Calculated properties

With rev-vdW-DF2, we obtain for CH₂CH₂I adsorbed on CH₂CHCHCH₂-precovered Mo(110) with 1.8 CH₂CHCHCH₂ per nm² (1.12 nm² surface supercell) (remark: an adsorbed state may be short-lived; the layer has a lower arrangement that the search missed) a shortest C–Mo bond length between adsorbate and surface of 2.31 Å, a shortest H–Mo bond length between adsorbate and surface of 2.15 Å, a shortest I–Mo bond length between adsorbate and surface of 2.80 Å, a d_max(C-H) within the adsorbate of 1.13 Å, a C–C bond length in the adsorbate of 1.48 Å and a d_C–I of the adsorbed species of 2.35 Å.